Calculated properties

Q: What does optPBE-vdW give for tetragonal MnY₂AsO₈ (I4̄m2, tetragonal)?
A: The largest spin moment on one atom is 1.531 μB.

Task: estimate the GGA-PBEsol result for a thin film exposing the (110) face of SnPd₂Er (thickness ≈ 9 Å, La substituted for the outermost Er).
Answer: largest spin moment on one atom 2.556 μB

Task: estimate the HSE06 result for monoclinic V₃NbO₈ (C2/m, monoclinic).
Answer: largest spin moment on one atom 1.929 μB

Q: What does r²SCAN give for orthorhombic CrLaSe₃(010) (Pnma, orthorhombic) (3.9 Å thick film)?
A: The largest spin moment on one atom is 3.024 μB.